DFT results

formula, system, method, remark, log10 of the W(110)/Si3N4 uptake rate ratio at 150 °C, log10 of the W(110)/Si3N4 uptake rate ratio at 250 °C, log10 of the W(110)/Si3N4 uptake rate ratio at 350 °C
"bare W(110) vs. amorphous Si3N4 (4.3 nm⁻² NH2, 4.3 nm⁻² NH)", "initial uptake of tetrakis(tert-butoxo)hafnium after the inhibitor butanal (100 Pa; a layer with a one-molecule gap in each cell wherever it stays), under 10 Pa of precursor", transition-state theory on optB88-vdW//r2SCAN+rVV10 (no better than guessing on published processes), "r2SCAN+rVV10 missed its lab check on sticking probabilities; first steps on ideal surfaces, not a film's selectivity; one patch of a glass that a learned potential made; the slab has a lower form; this approach missed its lab check on selectivity; uptake on W(110) may be too high", -5.3, -6.2, -5.4